Q: What does r2SCAN+rVV10 give for a shorted capacitor of polar (Pca21) Hf0.5Zr0.5O2 (001) on Ti-ended TiN(111) and under Ir(111) (8 cation planes thick, ordered alloy, rock-salt TiN and fcc Ir strained to fit the film, abrupt single-domain model, polarization counted from cubic fluorite, polarized away from the top interface) (remark: not checked against measurements; the film became distorted at an interface)?
A: The mean out-of-plane polar cation-anion offset in the bulk is 0.29 Å.

Q: What does r2SCAN+rVV10 give for a shorted capacitor of polar (Pca21) Hf0.5Zr0.5O2 (111) between Pt(111) electrodes (6 cation planes thick, ordered alloy, fcc Pt strained to fit the film, abrupt single-domain model, polarization counted from cubic fluorite, with 1/2 O removed for each outermost cation at its top interface, polarized toward the top interface) (remark: not checked against measurements)?
A: The mean out-of-plane polar cation-anion offset in the bulk is 0.17 Å.

Task: estimate the r2SCAN+rVV10 result for a shorted capacitor of wurtzite Al0.67Sc0.33N (0001) on Al(111) and under Ru(0001) (8 cation planes thick, ordered alloy with zigzag chains of the rarer cation, fcc Al and hcp Ru strained to fit the film, abrupt single-domain model, polarized toward the top interface) (remark: not checked against measurements).
Answer: mean out-of-plane polar cation-anion offset in the bulk 0.50 Å

Task: estimate the r2SCAN+rVV10 result for a shorted capacitor of tetragonal (P4mm) PbTiO3 (001) on SrO-ended SrRuO3(001) and under Al(001) (17 cation planes thick, ending in TiO2, cubic perovskite SrRuO3 and fcc Al strained to fit the film, abrupt single-domain model, polarized away from the top interface, reached by spontaneous reversal from the opposite polarity) (remark: not checked against measurements).
Answer: mean out-of-plane polar cation-anion offset in the bulk 0.41 Å

Q: What does r2SCAN+rVV10 give for a short-circuited capacitor of tetragonal P4mm KNbO3(001) with VN(001) electrodes (16 cation planes thick, ending in NbO2 below and KO above, rock-salt VN strained to fit the film, started as one domain, polarized toward the top interface, polarity named as it started) (remark: not checked against measurements)?
A: The mean out-of-plane polar cation-anion offset in the bulk is 0.14 Å.

Q: What does r2SCAN+rVV10 give for a metal–ferroelectric–metal stack (P4mm BaTiO3 (001) film, RuO2 (110) electrodes with O termination, short-circuited) (11 cation planes thick, ending in TiO2, rutile RuO2 strained to fit the film, abrupt single-domain model, polarity named as it started) (remark: not checked against measurements)?
A: The mean out-of-plane polar cation-anion offset in the bulk is 0.14 Å.

Task: estimate the r2SCAN+rVV10 result for a shorted capacitor of wurtzite Al0.86B0.14N (0001) between N-ended NbN(111) electrodes (8 cation planes thick, ordered alloy with zigzag chains of the rarer cation, rock-salt NbN strained to fit the film, single domain) (remark: not checked against measurements).
Answer: mean out-of-plane polar cation-anion offset in the bulk 0.56 Å

Task: estimate the r2SCAN+rVV10 result for a TiC(110)/Pca2_1-Hf0.5Zr0.5O2(001)/TiC(110) heterostructure under short-circuit boundary conditions (8 cation planes thick, ordered alloy, rock-salt TiC strained to fit the film, single domain, polarization counted from cubic fluorite) (remark: not checked against measurements).
Answer: mean out-of-plane polar cation-anion offset in the bulk 0.29 Å